Computed values

Formula  Symmetry  Method  Average volume per atom [Å^3/atom]
monoclinic K₂HfF₄Br₂  C2/m  r2SCAN+SOC  26.7